Calculated properties

formula  space group  case  theory  remark  calculated largest gap near E_F [eV]
InGa3P3As  Cm  neutral P-on-Ga antisite (site 1 of 4), 32-atom cell  HSE06 hybrid DFT  doubtful  0.820